Relaxed structures from a DFT study of the asymmetric 12.7° tilt grain boundary about [110], (-6 6 7)/(-7 7 5) in CsCl-type NiAl

They can include metastable forms and reference structures, such as a clean host or a free molecule. Learned potentials proposed many of the starting structures, and made any amorphous part.

A form of the boundary (272 Al and 272 Ni atoms), relaxed in r2SCAN:
544
Lattice="4.05 0 -0.0007 2.025 22.3665 0.0072 -1.9979 -10.025 71.066" pbc="T T T"
Al 3.038 11.183 0
Ni 3.038 1.748 0.117
Al 5.063 14.706 0.271
Ni 1.013 5.254 0.369
Al 3.038 18.224 0.544
Ni 3.037 8.773 0.639
Al 5.063 21.725 0.791
Ni 5.063 12.297 0.909
Al 1.013 2.857 1.026
Ni 3.038 15.819 1.183
Al 3.038 6.368 1.28
Al 1.013 9.89 1.549
Ni 5.063 19.334 1.46
Ni 1.013 0.466 1.702
Al 3.038 13.412 1.819
Ni 3.038 3.968 1.933
Al 5.063 16.935 2.098
Ni 1.013 7.483 2.186
Al 3.038 20.441 2.373
Ni 3.038 11.005 2.458
Al 3.038 1.571 2.608
Ni 5.064 14.525 2.727
Al 1.013 5.078 2.839
Ni 3.038 18.045 3.022
Al 3.038 8.598 3.097
Ni 5.063 21.548 3.286
Al 5.063 12.119 3.369
Ni 1.013 2.68 3.508
Al 3.039 15.643 3.643
Ni 3.038 6.191 3.742
Al 5.063 19.158 3.946
Ni 1.013 9.714 4.008
Al 1.014 0.289 4.195
Ni 3.038 13.236 4.275
Al 3.039 3.787 4.41
Al 1.013 7.305 4.645
Ni 5.064 16.757 4.562
Al 3.038 10.827 4.918
Ni 3.039 20.268 4.868
Ni 3.039 1.395 5.102
Al 5.064 14.349 5.185
Ni 1.014 4.896 5.306
Al 3.039 17.875 5.498
Ni 3.038 8.418 5.552
Ni 1.013 11.942 5.828
Al 5.064 21.375 5.783
Al 1.014 2.5 5.996
Ni 3.039 15.462 6.095
Al 3.039 6.011 6.199
Ni 5.064 18.991 6.444
Al 1.014 9.532 6.467
Ni 1.014 0.118 6.699
Al 3.039 13.052 6.732
Ni 3.039 3.613 6.886
Al 5.064 16.585 7.018
Ni 1.014 7.12 7.098
Ni 3.039 10.645 7.38
Al 3.039 20.096 7.371
Al 3.039 1.218 7.599
Ni 5.064 14.163 7.636
Al 1.014 4.714 7.771
Al 3.039 8.241 8.005
Ni 3.039 17.697 7.977
Ni 3.039 -1.159 8.287
Al 1.014 11.759 8.284
Ni 1.014 2.324 8.486
Al 3.039 15.287 8.543
Ni 3.039 5.823 8.651
Ni 1.014 9.358 8.932
Al 5.064 18.819 8.942
Al 1.014 -0.064 9.211
Ni 3.039 12.88 9.192
Al 3.039 3.417 9.367
Al 1.014 6.949 9.542
Ni 5.064 16.398 9.451
Al 3.039 10.475 9.845
Ni 3.04 19.928 9.887
Ni 3.04 1.028 10.116
Al 5.064 13.99 10.08
Ni 1.015 4.528 10.225
Ni 3.04 8.064 10.447
Al 3.039 17.541 10.438
Ni 1.014 11.606 10.748
Al 3.039 -1.339 10.807
Al 1.015 2.132 10.988
Ni 3.039 15.106 10.972
Al 3.04 5.652 11.094
Al 1.014 9.196 11.407
Ni 5.064 18.67 11.504
Al 3.039 12.702 11.664
Ni 1.014 -0.245 11.77
Ni 3.04 3.253 11.841
Al 5.064 16.231 11.856
Ni 1.014 6.763 11.955
Ni 3.039 10.328 12.314
Al 3.039 19.752 12.441
Ni 5.064 13.818 12.519
Al 3.039 0.876 12.623
Al 1.015 4.351 12.689
Al 3.039 7.929 12.864
Ni 3.039 17.331 12.878
Al 1.014 11.433 13.203
Ni 3.04 -1.463 13.322
Al 3.04 14.876 13.446
Ni 1.015 1.956 13.514
Ni 3.04 5.493 13.513
Ni 1.015 9.061 13.948
Al 5.063 18.517 13.992
Ni 3.04 12.507 14.2
Ni 5.064 16.059 14.154
Al 3.04 3.097 14.325
Al 1.015 6.637 14.349
Al 1.015 -0.511 14.369
Al 3.04 10.136 14.799
Al 1.015 13.729 14.963
Ni 3.04 0.716 15.129
Ni 1.015 4.245 15.139
Ni 3.041 7.752 15.223
Al 3.039 16.874 15.252
Ni 1.015 11.35 15.601
Ni 3.04 19.362 15.647
Al 3.04 5.386 15.94
Al 3.04 -1.572 16.027
Al 1.015 1.844 16.009
Ni 3.041 14.471 16.017
Al 1.015 9.193 16.59
Ni 5.065 15.835 16.597
Ni 1.015 6.598 16.689
Al 3.04 12.078 16.722
Ni 3.04 3.041 16.8
Al 5.065 18.239 16.791
Ni 1.015 -0.55 17.006
Al 3.041 7.733 17.529
Ni 3.04 17.211 17.491
Al 1.015 4.26 17.58
Al 3.04 0.735 17.724
Al 1.016 13.735 17.656
Ni 3.041 10.017 18.215
Al 3.041 19.548 18.224
Ni 1.016 11.435 18.252
Ni 3.04 5.478 18.36
Ni 3.04 14.926 18.441
Ni 1.015 1.954 18.499
Ni 3.04 -1.507 18.812
Al 5.065 16.259 18.937
Al 1.016 6.693 19.06
Al 3.041 3.217 19.27
Al 3.041 12.543 19.398
Al 1.015 -0.269 19.548
Al 1.015 9.361 19.749
Ni 3.04 7.959 19.804
Ni 3.04 17.398 19.845
Ni 1.016 4.462 20.03
Ni 1.016 13.933 20.086
Al 5.065 18.717 20.14
Ni 3.041 0.99 20.263
Ni 3.04 10.416 20.738
Ni 1.015 -2.432 20.755
Al 3.041 5.754 20.751
Al 3.041 15.184 20.801
Al 1.016 2.251 21.009
Al 1.015 11.742 21.201
Al 3.04 -1.173 21.411
Ni 1.016 7.144 21.379
Ni 5.066 16.53 21.426
Ni 3.041 3.535 21.736
Ni 3.04 12.977 21.865
Ni 1.016 0.062 22.072
Al 3.041 8.345 22.074
Al 3.041 17.792 22.129
Al 1.016 4.859 22.44
Ni 1.016 9.633 22.459
Al 1.016 14.289 22.56
Ni 5.066 19.052 22.678
Al 3.041 1.338 22.787
Ni 3.041 6.147 23.131
Al 3.041 10.868 23.145
Ni 3.041 15.581 23.213
Al 1.016 -2.067 23.291
Ni 1.016 2.631 23.475
Ni 1.016 12.12 23.745
Al 1.016 7.429 23.78
Ni 3.041 -0.826 23.937
Al 5.066 16.85 23.881
Al 3.041 3.916 24.182
Ni 3.042 8.703 24.435
Al 3.041 13.394 24.374
Ni 3.042 18.133 24.538
Al 1.016 0.445 24.594
Ni 1.016 5.205 24.873
Al 1.017 9.964 24.966
Ni 1.016 14.658 25.032
Al 3.042 -2.98 25.147
Ni 3.041 1.714 25.265
Al 3.042 6.488 25.541
Ni 3.042 11.219 25.602
Al 3.041 15.93 25.68
Ni 1.016 -1.724 25.78
Al 1.016 2.993 25.948
Ni 1.017 7.779 26.195
Al 1.017 12.491 26.216
Ni 5.067 17.208 26.334
Al 3.042 -0.456 26.425
Ni 3.042 4.276 26.633
Al 3.042 9.049 26.829
Ni 3.042 13.747 26.854
Al 3.042 18.472 26.982
Ni 1.017 0.805 27.075
Al 1.017 5.565 27.302
Ni 1.017 10.324 27.428
Al 1.017 15.023 27.499
Ni 3.042 -2.628 27.613
Al 3.042 2.081 27.744
Ni 3.042 6.85 27.966
Al 3.042 11.584 28.061
Ni 3.042 16.29 28.145
Al 1.017 -1.363 28.254
Ni 1.017 3.365 28.407
Al 1.017 8.13 28.616
Ni 1.017 12.849 28.682
Al 5.067 17.559 28.794
Ni 3.042 -0.099 28.898
Al 3.042 4.643 29.082
Ni 3.042 9.406 29.258
Al 3.043 14.114 29.325
Ni 1.017 -3.539 29.439
Al 1.018 1.176 29.549
Ni 1.018 5.928 29.74
Al 1.018 10.672 29.882
Ni 1.018 15.379 29.965
Al 3.043 -2.272 30.077
Ni 3.043 2.45 30.206
Al 3.043 7.204 30.402
Ni 3.043 11.938 30.517
Al 3.043 16.647 30.61
Ni 1.018 -1.004 30.719
Al 1.018 3.727 30.868
Ni 1.018 8.482 31.055
Al 1.018 13.204 31.149
Ni 5.068 17.915 31.255
Al 3.043 0.267 31.363
Ni 3.043 5.004 31.531
Al 3.043 9.755 31.696
Ni 3.043 14.468 31.79
Al 1.018 -3.182 31.897
Ni 1.018 1.536 32.014
Al 1.018 6.282 32.188
Ni 1.018 11.025 32.336
Al 1.018 15.738 32.43
Ni 3.043 -1.912 32.537
Al 3.043 2.812 32.666
Ni 3.044 7.561 32.844
Al 3.044 12.293 32.972
Ni 3.044 17.007 33.072
Al 1.019 -0.644 33.181
Ni 1.018 4.087 33.323
Al 1.019 8.836 33.498
Ni 1.019 13.561 33.611
Al 3.044 -4.091 33.716
Ni 3.044 0.625 33.822
Al 3.044 5.365 33.982
Ni 3.044 10.112 34.146
Al 3.044 14.83 34.251
Ni 1.019 -2.821 34.358
Al 1.019 1.898 34.471
Ni 1.019 6.642 34.636
Al 1.019 11.381 34.789
Ni 1.019 16.098 34.891
Al 3.044 -1.554 34.998
Ni 3.044 3.171 35.119
Al 3.044 7.918 35.294
Ni 3.045 12.652 35.43
Al 1.02 -5.001 35.535
Ni 1.019 -0.286 35.639
Al 1.02 4.448 35.775
Ni 1.02 9.194 35.95
Al 1.02 13.92 36.071
Ni 3.045 -3.733 36.178
Al 3.045 0.984 36.28
Ni 3.045 5.723 36.433
Al 3.045 10.468 36.598
Ni 3.045 15.187 36.711
Al 1.02 -2.464 36.818
Ni 1.02 2.254 36.923
Al 1.02 7.001 37.087
Ni 1.02 11.74 37.247
Al 1.02 16.456 37.353
Ni 3.045 -1.196 37.458
Al 3.045 3.529 37.571
Ni 3.046 8.279 37.746
Al 3.046 13.009 37.888
Ni 1.02 -4.641 37.997
Al 1.02 0.072 38.097
Ni 1.02 4.804 38.225
Al 1.021 9.554 38.403
Ni 1.021 14.278 38.532
Al 3.046 -3.372 38.64
Ni 3.046 1.34 38.733
Al 3.046 6.084 38.881
Ni 3.046 10.829 39.055
Al 3.046 15.547 39.172
Ni 1.021 -2.103 39.279
Al 1.021 2.61 39.373
Ni 1.021 7.362 39.538
Al 1.021 12.098 39.706
Ni -1.004 -5.55 39.814
Al 3.046 -0.839 39.92
Ni 3.046 3.884 40.014
Al 3.046 8.639 40.201
Ni 3.046 13.37 40.35
Al 1.021 -4.281 40.459
Ni 1.021 0.427 40.552
Al 1.021 5.162 40.667
Ni 1.021 9.916 40.863
Al 1.021 14.638 40.992
Ni 3.046 -3.014 41.104
Al 3.046 1.693 41.187
Ni 3.046 6.437 41.329
Al 3.047 11.189 41.52
Ni 3.047 15.904 41.63
Al 1.022 -1.749 41.744
Ni 1.022 2.96 41.811
Al 1.022 7.723 41.987
Ni 1.022 12.465 42.171
Al -1.003 -5.193 42.275
Ni 3.047 -0.484 42.387
Al 3.047 4.235 42.453
Ni 3.047 9.001 42.662
Al 3.047 13.728 42.815
Ni 1.022 -3.925 42.924
Al 1.022 0.782 43.008
Ni 1.022 5.515 43.103
Al 1.022 10.284 43.326
Ni 1.022 14.994 43.456
Al 3.047 -2.658 43.57
Ni 3.047 2.042 43.641
Al 3.047 6.801 43.767
Ni 3.047 11.56 43.994
Al 1.022 -6.106 44.088
Ni 1.022 -1.382 44.215
Al 1.022 3.316 44.24
Ni 1.022 8.09 44.436
Al 1.022 12.821 44.644
Ni -1.002 -4.843 44.736
Al 3.047 -0.126 44.853
Ni 3.048 4.586 44.874
Al 3.048 9.372 45.121
Ni 3.048 14.089 45.289
Al 1.023 -3.565 45.389
Ni 1.022 1.146 45.467
Al 1.023 5.878 45.528
Ni 1.023 10.652 45.805
Al 1.023 15.346 45.922
Ni 3.048 -2.292 46.037
Al 3.047 2.401 46.103
Ni 3.048 7.16 46.196
Ni 1.022 -5.767 46.531
Al 3.048 11.92 46.475
Ni 1.022 3.662 46.634
Al 1.023 -1.028 46.695
Al 1.023 8.45 46.887
Ni 1.023 13.191 47.132
Al -1.002 -4.484 47.188
Ni 3.048 0.246 47.324
Al 3.048 4.937 47.289
Ni 3.048 9.735 47.594
Al 3.048 14.432 47.778
Ni 1.023 -3.216 47.856
Al 1.023 1.498 47.924
Ni 1.023 6.218 47.938
Al 1.023 11.027 48.282
Ni -1.002 -6.687 48.391
Al 3.048 -1.923 48.509
Ni 3.048 2.733 48.61
Al 3.048 7.506 48.629
Al 1.023 -5.427 48.94
Al 1.023 4.021 48.995
Ni 3.048 12.304 48.997
Ni 1.024 -0.612 49.204
Ni 1.023 8.83 49.333
Ni -1.001 -4.165 49.643
Ni 3.048 5.222 49.69
Al 1.024 13.538 49.658
Al 3.049 0.624 49.868
Al 3.048 10.115 50.06
Al 1.023 -2.819 50.268
Ni 1.025 1.95 50.331
Al 1.023 6.612 50.318
Ni 3.049 14.797 50.314
Ni 1.024 11.375 50.806
Al -1.001 -6.352 50.929
Ni 3.048 -1.568 50.983
Ni 3.048 7.903 51.039
Ni 1.024 -5.032 51.224
Al 3.049 3.004 51.32
Ni 1.024 4.406 51.265
Al 3.049 12.634 51.521
Al 1.023 -0.178 51.671
Al 1.023 9.149 51.799
Al 3.048 5.672 52.009
Al -1.001 -3.894 52.132
Ni 1.024 13.872 52.257
Ni 1.024 -2.561 52.628
Ni 3.049 10.411 52.57
Ni 1.024 6.888 52.709
Al 1.023 -7.182 52.845
Ni 3.048 0.93 52.817
Ni 1.023 2.348 52.854
Al 1.024 11.63 53.345
Al 3.048 -1.369 53.413
Al 1.023 4.633 53.54
Al 3.049 8.106 53.49
Ni 1.024 -4.845 53.579
Ni 3.049 12.915 54.063
Al -1.001 -5.874 54.278
Al 1.024 0.288 54.347
Ni 1.024 9.325 54.269
Ni 3.049 5.767 54.38
Ni -1.001 -3.47 54.472
Al 3.049 3.173 54.479
Al 1.024 13.938 55.042
Ni 1.023 -2.106 55.052
Al 1.024 6.979 55.129
Al 3.049 10.522 55.06
Ni 1.024 -6.996 55.422
Ni 3.049 1.015 55.468
Al 1.025 -4.508 55.817
Ni 1.023 4.613 55.846
Ni 3.049 8.121 55.93
Ni 1.024 11.65 55.94
Al 3.049 -1.364 56.106
Al 1.024 2.23 56.27
Al 3.049 5.728 56.72
Al 1.025 9.268 56.744
Al 3.049 12.876 56.7
Ni -1 -3.693 56.915
Ni 1.024 -0.142 56.869
Al -0.999 -6.151 57.077
Ni 3.049 3.304 57.122
Al 1.024 -2.51 57.623
Ni 1.024 6.872 57.556
Ni 3.049 10.409 57.555
Ni 1.024 13.829 57.747
Al 3.05 0.933 57.866
Ni 1.025 -4.966 58.191
Al 1.025 4.437 58.205
Al 3.049 8.014 58.38
Al 1.025 11.489 58.446
Al 1.025 -7.387 58.628
Ni -1 -1.452 58.55
Ni 1.025 2.037 58.755
Ni 3.05 5.603 59.114
Al -1 -3.865 59.213
Ni 1.024 9.113 59.228
Ni 3.05 12.61 59.299
Al 1.025 -0.336 59.406
Ni -1 -6.305 59.566
Al 3.05 3.17 59.662
Al 1.024 6.714 59.975
Ni 1.025 -2.741 60.097
Al 3.05 10.233 60.081
Ni 3.05 0.759 60.321
Al 1.025 13.704 60.262
Al 1.025 -5.176 60.631
Ni 1.024 4.302 60.622
Ni 3.049 7.837 60.844
Al -1 -1.625 60.989
Ni 1.025 11.338 60.953
Ni 1.024 -7.563 61.182
Al 1.025 1.89 61.224
Al 3.05 5.417 61.527
Ni -1 -4.033 61.618
Al 1.025 8.949 61.702
Ni 1.025 -0.514 61.877
Al 3.05 12.43 61.858
Al -1 -6.454 62.127
Ni 3.05 3.007 62.137
Ni 1.025 6.542 62.418
Al 1.025 -2.922 62.526
Ni 3.05 10.042 62.583
Ni -1 -8.842 62.775
Al 3.05 0.606 62.785
Ni 1.025 -5.332 63.092
Al 1.025 4.124 63.064
Al 3.05 7.651 63.298
Ni -1 -1.798 63.433
Al 1.025 11.148 63.47
Al 1.025 -7.731 63.699
Ni 1.025 1.721 63.689
Ni 3.05 5.245 63.971
Al -1 -4.22 64.051
Ni 1.025 8.752 64.183
Al 1.025 -0.686 64.337
Ni 3.05 12.247 64.37
Ni -1 -6.625 64.625
Al 3.05 2.833 64.602
Al 1.025 6.354 64.87
Ni 1.025 -3.096 64.974
Al 3.05 9.865 65.073
Ni 3.051 0.424 65.241
Al -1 -9.01 65.286
Ni 1.026 3.948 65.517
Al 1.025 -5.509 65.571
Ni 3.05 7.47 65.763
Al -1 -1.983 65.884
Ni 1.025 10.971 65.967
Ni 1.025 -7.903 66.201
Al 1.026 1.539 66.151
Al 3.051 5.061 66.424
Ni -1 -4.391 66.507
Al 1.026 8.578 66.659
Ni 1.026 -0.87 66.794
Al 3.05 12.076 66.874
Al -0.999 -6.792 67.123
Ni 3.051 2.652 67.061
Ni 1.026 6.174 67.328
Al 1.026 -3.278 67.426
Ni 3.051 9.685 67.561
Al -0.999 0.246 67.7
Ni -0.999 -9.182 67.783
Ni 1.026 -5.679 68.047
Al 1.026 3.768 67.972
Al 3.051 7.288 68.23
Ni -0.999 -2.159 68.342
Al 1.026 10.794 68.461
Ni 1.026 1.361 68.611
Al 1.026 -8.076 68.696
Ni 3.051 4.882 68.883
Al -0.999 -4.57 68.971
Ni 1.026 8.398 69.136
Al 1.026 -1.046 69.25
Ni 3.051 11.899 69.367
Al 3.051 2.476 69.52
Ni -0.999 -6.969 69.609
Al 1.026 5.998 69.789
Ni 1.026 -3.454 69.886
Al 3.051 9.509 70.043
Ni -0.999 0.069 70.16
Al -0.999 -9.36 70.278
Ni 1.027 3.592 70.43
Al 1.026 -5.858 70.525
Ni 3.052 7.111 70.7
Al -0.999 -2.341 70.798
Ni 1.026 10.618 70.952
